{"compound": "UCuGa", "space_group": "P-62m", "method": "DFT (r2SCAN)", "remark": "doubtful", "polycrystalline shear modulus in the Voigt-Reuss-Hill approximation [GPa]": 37.80, "VRH Young's modulus [GPa]": 99.24, "c11 [GPa]": 120.1, "c12 [GPa]": 51.59, "c13 [GPa]": 77.00, "c33 [GPa]": 172.3}